Calculated properties

formula  space group  functional  result
BiNiF5  C2/c  r2SCAN+U  nearest neighbours (Ni–F) 1.96 Å; nearest neighbours (Bi–F) 2.21 Å
europium bismuth vanadium oxide Eu₂BiVO₆  Cmc2₁, no. 36  DFT (r2SCAN)  nearest neighbours (V–O) 1.74 Å; nearest neighbours (Bi–O) 2.22 Å; nearest neighbours (Eu–O) 2.42 Å
sodium indium selenide Na₅InSe₄  P2₁/m, no. 11  r2SCAN+rVV10  nearest neighbours (In–Se) 2.60 Å; nearest neighbours (Na–Se) 2.79 Å
bismuth gold oxide Bi₆AuO₁₂  R3̄, no. 148  DFT (r2SCAN)  nearest neighbours (Au–O) 2.03 Å; nearest neighbours (Bi–O) 2.18 Å
BaFe₃(CO₃)₄  R3, no. 146  r2SCAN+U  nearest neighbours (C–O) 1.27 Å; nearest neighbours (Fe–O) 2.07 Å; nearest neighbours (Ba–O) 2.61 Å
tantalum tin arsenide Ta₁₂Sn₃As  Pmmm, no. 47  DFT (r2SCAN)  nearest neighbours (Ta–Ta) 2.59 Å; nearest neighbours (Ta–As) 2.87 Å; nearest neighbours (Ta–Sn) 2.93 Å
Sr₂Pt₄GaAl₃ intermetallic  P4̄m2, no. 115  DFT (r2SCAN)  nearest neighbours (Pt–Al) 2.52 Å; nearest neighbours (Pt–Ga) 2.57 Å; nearest neighbours (Sr–Pt) 3.32 Å
Sc2Cr4Cu3C3  C2/c  DFT (r2SCAN)  nearest neighbours (Cr–C) 1.93 Å; nearest neighbours (Sc–C) 2.28 Å; nearest neighbours (Cu–Cu) 2.55 Å